{"compound": "Bi2SbGaTe6", "system": "sheet", "method": "HSEsol", "remark": "doubtful: the cells may differ in a second way, such as a distortion that only some of them made, so their differences needn't come from the stated change", "calculated widest gap near the Fermi level [eV]": 0.588}
{"compound": "pyrochlore calcium pyrotantalate", "system": "Se substituting for O (SeO) (next to 2 Ta), site fraction 1/28", "method": "r²SCAN", "substitution energy [eV]": 6.09}
{"compound": "trigonal Al2MoNb3C2", "space_group": "No. 156", "method": "N12", "calculated band gap [eV]": 0.00}
{"compound": "YGeBi", "space_group": "Cmcm", "method": "GGA-PBEsol", "formation energy [eV per atom]": -0.65}
{"compound": "orthorhombic Pd2V", "space_group": "No. 71", "system": "(100) surface, film thickness 9.4 Å", "method": "HISS", "remark": "doubtful: it includes the strain energy of another functional's geometry", "surface energy [J/m²]": 1.83}
{"compound": "Sc3HfC2S2", "space_group": "P3m1", "method": "r²SCAN", "formation energy [eV per atom]": -1.60}
{"compound": "orthorhombic PbMo3O8", "space_group": "No. 71", "method": "SevenNet-l3i5 (machine-learned potential)", "elastic Debye temperature [K]": 404.4}
{"compound": "CoPt2", "space_group": "I41/amd", "system": "(001) surface, 5.7 Å film", "method": "PBEsol+SOC", "work function [eV]": 5.30}
{"compound": "hexagonal CoFe2", "space_group": "No. 187", "system": "Pd substituting for Co (PdCo), site fraction 1/18", "method": "r2SCAN+rVV10", "density of states within about 0.4 eV of the Fermi level [states/eV per atom]": 0.946, "spin polarisation near the Fermi level [%]": -71.24, "net spin moment of the cell [μB]": 128.8, "largest spin moment on one atom [μB]": 2.849}
{"compound": "IrNiSe4", "space_group": "C2/m", "method": "rev-vdW-DF2", "density of states within about 0.4 eV of the Fermi level [states/eV per atom]": 0.469}
{"compound": "trigonal NiPd2Sb6", "space_group": "No. 162", "method": "GGA-PBEsol", "density of states within about 0.2 eV of the Fermi level [states/eV per atom]": 0.397}
{"compound": "monoclinic Au6PdCo2", "space_group": "No. 12", "method": "MACE-MPA-0 (machine-learned potential)", "elastic Debye temperature [K]": 189.7}